r2SCAN predicts that Al2BGa2P5 in R3m (remark: doubtful) has a mean clamped-ion dielectric constant of 8.694 and a long-wavelength index of refraction (isotropic average) of 2.949. LDA predicts that Ca2NI in P63/mmc has a mean clamped-ion dielectric constant of 5.797, a long-wavelength index of refraction (isotropic average) of 2.408 and a birefringence (n_e − n_o) of 0.008.